Computed values

formula & system & functional & remark & log10 of net reaction events per site per second at 150 °C, disregarding competing reactions & log10 of net reaction events per site per second at 250 °C, disregarding competing reactions & log10 of net reaction events per site per second at 350 °C, disregarding competing reactions \\
\hline
amorphous SiO2 with 4.1 OH per nm² & reaction Ru(PhEt)(Et-chd) → Ru(PhEt)* + Et-chd (Ru(PhEt)(Et-chd) = (1-ethyl-1,4-cyclohexadiene)(ethylbenzene)ruthenium) at a full inhibitor layer of bis(dimethylamino)dimethylsilane (bound by SiMe2(NMe2)2 + H* → SiC4H12N* + C2H7N; 2.1 per nm²), less one molecule per cell,, 1.45 nm² cell, gas at 10 Pa & transition-state theory on rev-vdW-DF2//r²SCAN+rVV10 & not checked against measurements; from a constrained structure, not a true saddle; one patch of a glass that a learned potential made; other bonds change too; the constraint may raise the top; the products lie above the transition state; the reference layer relaxed to a lower form; the slab has a lower form; with estimated vibrations & -31.1 & -25.6 & -21.8 \\